First-principles data

Task: estimate the PBEsol result for neutral antisite Ni on the Co sublattice (NiCo) in CoNi3 in P-6m2 (36-atom cell, Ni-rich growth conditions).
Answer: ΔEf 0.1 eV

Q: What does HSE06 give for the neutral Pt vacancy (VPt) (8-fold site) in CaCu5-type SrPt5 (36-atom cell, Sr-rich growth conditions) (remark: doubtful: it includes the strain energy of another functional's geometry)?
A: The ΔEf is 1.4 eV.

Q: What does HSE06 give for a neutral Ti vacancy in MgTi2Pd9 in P4/mmm (48-atom cell, from the pure elements) (remark: doubtful: it includes the strain energy of another functional's geometry)?
A: The ΔEf is 4.6 eV.

Q: What does SevenNet-0 (machine-learned potential) give for neutral antisite Mg on the Nb sublattice (MgNb) in MgNbPd6 in P4/mmm (32-atom host supercell, chemical potentials taken from the elemental phases)?
A: The ΔEf is -0.2 eV.

Q: What does PET-OMAD-S (machine-learned potential) give for the neutral Y vacancy (VY) (site 1 of 2) in LaY3As4 in Cmmm (48-atom host supercell, chemical potentials taken from the elemental phases)?
A: The ΔEf is 5.7 eV.

Task: estimate the LDA result for neutral antisite B on the Al sublattice (BAl) in Ga3Al2B3P8 in P222 (32-atom host supercell, chemical potentials taken from the elemental phases) (remark: doubtful: it includes the strain energy of another functional's geometry).
Answer: ΔEf 1.2 eV

Task: estimate the PET-OMat-S (machine-learned potential) result for the neutral Cs vacancy (VCs) in CsTaP2O8 in C2/m (48-atom host supercell, chemical potentials taken from the elemental phases).
Answer: ΔEf 5.0 eV

Q: What does PET-OMAD-S (machine-learned potential) give for neutral antisite As on the Ga sublattice (AsGa) (site 2 of 2) in GaBAs2 in Fmm2 (32-atom host supercell, chemical potentials taken from the elemental phases)?
A: The ΔEf is 1.8 eV.

Q: What does PBEsol give for a neutral La vacancy in La2PtAu3Al4 in P-4m2 (30-atom cell, from the pure elements)?
A: The ΔEf is 4.1 eV.

Q: What does PBEsol give for a neutral W vacancy (next to 3 Mo, 2 Nb and 3 W) in NbW4Mo in P3m1 (36-atom cell, from the pure elements) (remark: doubtful)?
A: The ΔEf is 3.5 eV.

Q: What does PBEsol give for a neutral O vacancy in SrHOI in C2/m (32-atom cell, from the pure elements)?
A: The ΔEf is 4.3 eV.

Q: What does PBEsol give for the neutral Br vacancy (VBr) in Cs2NaFeBr6 in I4/mmm (30-atom host supercell, chemical potentials taken from the elemental phases) (remark: not the ground state)?
A: The ΔEf is 0.9 eV.

Q: What does LDA give for a neutral Co vacancy (site 2 of 6) in Nb3MoCo8 in Cm (36-atom cell, from the pure elements) (remark: doubtful: it includes the strain energy of another functional's geometry)?
A: The ΔEf is 2.4 eV.

Q: What does GAM give for a neutral P vacancy (4-fold site) in RbZn4P3 in R-3m (32-atom cell, from the pure elements) (remark: doubtful: it includes the strain energy of another functional's geometry)?
A: The ΔEf is 1.7 eV.

Q: What does MACE-MPA-0 (machine-learned potential) give for the neutral Ta vacancy (VTa) (next to 8 Ta) in Ti2Ta5 in I4/mmm (35-atom cell, Ta-rich growth conditions)?
A: The ΔEf is 2.7 eV.

Q: What does PET-OMat-S (machine-learned potential) give for the neutral N vacancy (VN) (site 1 of 2) in β-silicon nitride (28-atom cell, N-rich growth conditions)?
A: The ΔEf is 4.7 eV.